First-principles data

When tetrataenite (NiFe) (+3% [001] uniaxial strain) is calculated with MACE-MPA-0 (machine-learned potential), the energy relative to the unstrained cell is 7.130 meV/atom and the uniaxial stress, positive in tension is 6.703 GPa.

We ran PBE on argutite (GeO2) (ε_biax = +0.75% in the (110) plane) and found that its energy relative to the unstrained cell is 1.917 meV/atom and its mean in-plane stress, positive in tension is 4.271 GPa.

When GeSi5N8 (I-4) (at 12 GPa) is calculated with PBEsol, the lattice constant a is 6.406 Å, the lattice constant c is 6.452 Å, the density is 4.078 g/cm³, the mean distance to the nearest neighbour is 1.727 Å, the shortest distance from Ge to its first shell of neighbours is 1.809 Å and the longest distance from Ge to its first shell of neighbours is 1.809 Å.

When Ta2MoCo9 (R3m) is calculated with MACE-MPA-0 (machine-learned potential), the shear modulus (Hill average) is 108.6 GPa, the Young's modulus (Hill average) is 281.9 GPa, the elastic constant C11 is 395.6 GPa, the elastic constant C12 is 169.4 GPa, the elastic constant C13 is 138.6 GPa and the elastic constant C33 is 407.6 GPa.